Calculated properties

trigonal tellurium, +0.8% (0001) biaxial strain
functional: r²SCAN+D3(BJ)
frequency of the lowest Γ-point optical mode (negative values denote imaginary frequencies): 87.47 cm-1

MoN3W2 (P-6m2)
functional: SevenNet-l3i5 (machine-learned potential)
frequency of the lowest Γ-point optical mode (negative values denote imaginary frequencies): 58.85 cm-1